DFT results

Compound & Case & Functional & Remark & Result \\
\hline
Al(001)/Ge(001) interface with S on the Ge site & 1.55 x 10^14 cm^-2 & DFT (r2SCAN) & another sort of site lies lower; the reference site may not be converged; an idealized interface; this method failed its lab check & impurity energy at the interface relative to the Ge interior -1.60 eV \\
ScAl3(100)/Mg2SiO4(101) & - & r2SCAN+rVV10 with HSE06 band edges & this method failed a lab check: a barrier's change between two metals on one substrate & n-type Schottky barrier height 2.17 eV; p-type Schottky barrier height 4.61 eV \\
P63/mcm Hf5Ge3(10-10) on P213 PtAl(110) & - & r2SCAN+rVV10 & - & work of separation 3.93 J m⁻²; closest atomic contact across the interface 2.41 angstrom; Φ(Hf5Ge3) − Φ(PtAl) -1.15 eV \\
ZnTe(100)/cubic CdS(100) heterostructure, fit 2 & - & r2SCAN+rVV10 & - & valence band offset of ZnTe with respect to CdS 1.31 eV \\
Y2SiO5(20-1)/CoSi2(111) & - & r2SCAN+rVV10 & this method missed its lab check & clamped-ion relative permittivity of the film in the thickness direction 3.34 \\
Mg-terminated cubic perovskite-structured KMgF3(001)–TiN(001) interface & - & r2SCAN+rVV10 & this method failed a lab check: a work of adhesion's change between two substrates & work of separation 0.62 J m⁻²; work of adhesion W_ad (at most 2γ_metal) 0.62 J m⁻²; contact angle 131 deg \\
P21/c Ba2Bi2O5(100) on Ibam SiSe2(110) & - & r2SCAN+rVV10 with HSE06 band edges & - & valence band offset of Ba2Bi2O5 with respect to SiSe2 0.80 eV; conduction band offset of Ba2Bi2O5 with respect to SiSe2 0.88 eV \\
CuAl2(101)/SrZn2P2(10-11) & - & r2SCAN+rVV10 & this method failed a lab check: work of separation & work of separation 0.99 J m⁻² \\
VB(010)/AgGaSe2(101) & - & r2SCAN+rVV10 & this method failed a lab check: work of separation & work of separation 2.47 J m⁻² \\
RhBi2/ZnO(0001) Schottky junction & - & DFT (r2SCAN) & - & γ_int 1.24 J m⁻² \\
scheelite-structured LiYF4(101)–Sn(100) interface & - & r2SCAN+rVV10 & this method failed a lab check: a work of adhesion's change between two substrates & work of separation 0.29 J m⁻²; work of adhesion W_ad (at most 2γ_metal) 0.29 J m⁻²; contact angle 120 deg \\
a-Mg0.6Hf0.4O1.4/WS2 monolayer insulator-semiconductor interface & - & r2SCAN with hybrid band edges & a learned potential made the glass; this method failed its lab check & conduction band offset (CBO, Mg0.6Hf0.4O1.4 relative to WS2) 2.635 eV; valence band offset (VBO, barrier for holes) 1.485 eV \\